Task: estimate the PBEsol (partly with r²SCAN force constants) + T-matrix and Boltzmann transport result for Sr on Si's site in 4H-SiC (P63mc) (4H polytype, quasi-cubic (k) Si site, charge -2, no free-carrier scattering, 1e20 defects/cm³, averaged over directions) (remark: the same calculation in r2SCAN missed its lab check on dopants that give free carriers; the defect's scattering is probably a little low; may not be converged in the phonon mesh; from a small supercell, whose images affect the defect strongly).
Answer: κL (300 K, defect IFC perturbation only) 161 W/mK

Q: What does PBEsol (partly with r²SCAN force constants) + T-matrix and Boltzmann transport give for a sodium-on-gallium substitution (NaGa) in zinc-blende GaAs (F-43m, No. 216) (defects of charge -2, ignoring scattering from mobile carriers) (remark: the same calculation in r2SCAN missed its lab check on dopants that give free carriers; the defect's scattering is probably a little low; rough, as an atom is too loosely held to be harmonic)?
A: The κL at 300 K with 1 × 10¹⁷ defects/cm³ is 35.7 W/mK, the κL at 300 K with 1 × 10¹⁸ defects/cm³ is 34.3 W/mK, the κ_lat(300 K) at a defect concentration of 1×10¹⁹ cm⁻³ is 27.8 W/mK, the lattice thermal conductivity at 300 K for a defect concentration of 1 × 10²⁰ cm⁻³ is 15.8 W/mK and the κ_lat(300 K) at a defect concentration of 1×10²¹ cm⁻³ is 5.71 W/mK.

Q: What does HSE06 (partly with r²SCAN force constants) + T-matrix and Boltzmann transport give for a fluorine-on-phosphorus substitution (FP) in zinc-blende BP (F-43m, No. 216) (1 x 10^20 uncharged defects per cm³, fluorine relaxed away from the ideal site) (remark: the same calculation in r2SCAN missed its lab check; from a small supercell, whose images affect the defect strongly)?
A: The κ_lat at 300 K with the defects modeled as pure mass disorder is 454 W/mK and the κL (300 K, defect IFC perturbation only) is 137 W/mK.

Q: What does r²SCAN + T-matrix and Boltzmann transport give for a nitrogen-on-oxygen substitution (NO) in rock-salt MgO (charge state +1, 2 unpaired electrons, free-carrier scattering neglected, defect concentration 1 × 10²⁰ cm⁻³) (remark: this method missed its lab check on dopants that give free carriers; the defect's scattering is probably a little low; leaves out scattering by the defect's spin or reorientation)?
A: The lattice thermal conductivity κL at 300 K for a boundary mean free path of 20 nm is 16.6 W/mK, the lattice thermal conductivity κL at 300 K for a boundary mean free path of 100 nm is 25.3 W/mK and the lattice thermal conductivity κL at 300 K for a boundary mean free path of 1000 nm is 33.2 W/mK.

Task: estimate the r²SCAN + T-matrix and Boltzmann transport result for interstitial phosphorus (P_i) in wurtzite AlN (P63mc, No. 186) (net charge -1 per defect, number density 1 x 10^20/cm^3, scattering by free charge carriers excluded) (remark: this method missed its lab check on dopants that give free carriers; the defect's scattering is probably a little low).
Answer: κ_lat perpendicular to c at 300 K 84.8 W/mK and κph(300 K) along c 93.5 W/mK

Q: What does HSE06 (partly with r²SCAN force constants) + T-matrix and Boltzmann transport give for a carbon-on-oxygen substitution (CO) in monoclinic Ga2O3 (three-coordinate oxygen site (two Ga_tet neighbors), defect charge +4, relaxed to C_i–vacancy-like geometry, electron–phonon scattering not included, isotropic average) (remark: the same calculation in r2SCAN missed its lab check on dopants that give free carriers; the defect's scattering is probably a little low; rough, as an atom is too loosely held to be harmonic)?
A: The κL at 300 K with 1 × 10¹⁷ defects/cm³ is 16.2 W/mK, the κL at 300 K with 1 × 10¹⁸ defects/cm³ is 15.8 W/mK, the κ_lat(300 K) at a defect concentration of 1×10¹⁹ cm⁻³ is 13.9 W/mK, the lattice thermal conductivity at 300 K for a defect concentration of 1 × 10²⁰ cm⁻³ is 7.78 W/mK and the κ_lat(300 K) at a defect concentration of 1×10²¹ cm⁻³ is 2.59 W/mK.

Task: estimate the r²SCAN + T-matrix and Boltzmann transport result for interstitial zinc (Zn_i) in C (Fd-3m, No. 227) (electrically neutral) (remark: this method missed its lab check).
Answer: κL at 300 K with 1 × 10¹⁷ defects/cm³ 2310 W/mK, κL at 300 K with 1 × 10¹⁸ defects/cm³ 2090 W/mK, κ_lat(300 K) at a defect concentration of 1×10¹⁹ cm⁻³ 1290 W/mK and lattice thermal conductivity at 300 K for a defect concentration of 1 × 10²⁰ cm⁻³ 424 W/mK

Task: estimate the r²SCAN + T-matrix and Boltzmann transport result for Ti on B's site in cubic BAs (F-43m) (neutral, 1 unpaired electron, Ti relaxed off the site, like an interstitial beside a vacancy, 1e20 defects/cm³) (remark: this method missed its lab check; leaves out scattering by the defect's spin or reorientation; rough, as its electronic state depends on the k-points).
Answer: κ_lat at 300 K with the defects modeled as pure mass disorder 404 W/mK and κL (300 K, defect IFC perturbation only) 81.9 W/mK

Q: What does HSE06 (partly with r²SCAN force constants) + T-matrix and Boltzmann transport give for a vacancy on Be's site in wurtzite BeO (P63mc) (charge -2, no free-carrier scattering, 1e20 defects/cm³) (remark: the same calculation in r2SCAN missed its lab check on dopants that give free carriers; the defect's scattering is probably a little low; a lower structure may have been missed; this charge state may not be the stable one)?
A: The κ_lat perpendicular to c at 300 K is 192 W/mK and the κph(300 K) along c is 193 W/mK.

Q: What does r²SCAN + T-matrix and Boltzmann transport give for the In vacancy in zinc-blende InP (F-43m, No. 216) (net charge -3 per defect, number density 1 x 10^20/cm^3, scattering by free charge carriers excluded) (remark: this method missed its lab check on dopants that give free carriers; the defect's scattering is probably a little low; the change in the bonds probably reaches beyond the atoms calculated; a lower structure may have been missed; this charge state may not be the stable one)?
A: The lattice thermal conductivity κL at 300 K for a boundary mean free path of 20 nm is 2.94 W/mK, the lattice thermal conductivity κL at 300 K for a boundary mean free path of 100 nm is 5.18 W/mK and the lattice thermal conductivity κL at 300 K for a boundary mean free path of 1000 nm is 8.64 W/mK.

Task: estimate the HSE06 (partly with r²SCAN force constants) + T-matrix and Boltzmann transport result for interstitial hydrogen (H_i) in zinc-blende AlAs (F-43m, No. 216) (net charge -1 per defect, number density 1 x 10^20/cm^3, scattering by free charge carriers excluded) (remark: the same calculation in r2SCAN missed its lab check on dopants that give free carriers; the defect's scattering is probably a little low).
Answer: lattice thermal conductivity κL at 300 K for a boundary mean free path of 20 nm 6.98 W/mK, lattice thermal conductivity κL at 300 K for a boundary mean free path of 100 nm 14.5 W/mK and lattice thermal conductivity κL at 300 K for a boundary mean free path of 1000 nm 26.7 W/mK

Task: estimate the HSE06 (partly with r²SCAN force constants) + T-matrix and Boltzmann transport result for an arsenic-on-zinc substitution (AsZn) in wurtzite ZnO (P63mc, No. 186) (direction-averaged, q = +3, n_def = 1e20 cm⁻³, carrier-phonon scattering not included) (remark: the same calculation in r2SCAN missed its lab check on dopants that give free carriers; the defect's scattering is probably a little low).
Answer: κL (300 K, defect IFC perturbation only) 27.8 W/mK

Q: What does HSE06 (partly with r²SCAN force constants) + T-matrix and Boltzmann transport give for a chlorine-on-oxygen substitution (ClO) in argutite (GeO2) (net charge +1 per defect, number density 1 x 10^20/cm^3, scattering by free charge carriers excluded) (remark: the same calculation in r2SCAN missed its lab check on dopants that give free carriers; the defect's scattering is probably a little low; rough, as an atom is too loosely held to be harmonic)?
A: The κ_lat perpendicular to c at 300 K is 34.6 W/mK and the κph(300 K) along c is 57.6 W/mK.

Task: estimate the PBEsol (partly with r²SCAN force constants) + T-matrix and Boltzmann transport result for a hafnium-on-aluminum substitution (HfAl) in corundum (Al2O3) (direction-averaged, q = +1, n_def = 1e20 cm⁻³, carrier-phonon scattering not included) (remark: the same calculation in r2SCAN missed its lab check on dopants that give free carriers; the defect's scattering is probably a little low; may not be converged in the phonon mesh).
Answer: lattice thermal conductivity κL at 300 K for a boundary mean free path of 20 nm 10.6 W/mK, lattice thermal conductivity κL at 300 K for a boundary mean free path of 100 nm 15.6 W/mK and lattice thermal conductivity κL at 300 K for a boundary mean free path of 1000 nm 21.0 W/mK

Q: What does PBEsol (partly with r²SCAN force constants) + T-matrix and Boltzmann transport give for a titanium-on-tin substitution (TiSn) in cassiterite (SnO2) (defect charge q = 0, orientation-averaged) (remark: the same calculation in r2SCAN missed its lab check)?
A: The κL at 300 K with 1 × 10¹⁷ defects/cm³ is 38.4 W/mK, the κL at 300 K with 1 × 10¹⁸ defects/cm³ is 38.3 W/mK, the κ_lat(300 K) at a defect concentration of 1×10¹⁹ cm⁻³ is 37.9 W/mK, the lattice thermal conductivity at 300 K for a defect concentration of 1 × 10²⁰ cm⁻³ is 34.4 W/mK and the κ_lat(300 K) at a defect concentration of 1×10²¹ cm⁻³ is 21.8 W/mK.

Task: estimate the r²SCAN + T-matrix and Boltzmann transport result for a chlorine-on-phosphorus substitution (ClP) in zinc-blende AlP (F-43m, No. 216) (defects of charge +2, ignoring scattering from mobile carriers) (remark: this method missed its lab check on dopants that give free carriers; the defect's scattering is probably a little low).
Answer: κL at 300 K with 1 × 10¹⁷ defects/cm³ 105 W/mK, κL at 300 K with 1 × 10¹⁸ defects/cm³ 102 W/mK, κ_lat(300 K) at a defect concentration of 1×10¹⁹ cm⁻³ 87.9 W/mK, lattice thermal conductivity at 300 K for a defect concentration of 1 × 10²⁰ cm⁻³ 51.4 W/mK and κ_lat(300 K) at a defect concentration of 1×10²¹ cm⁻³ 17.6 W/mK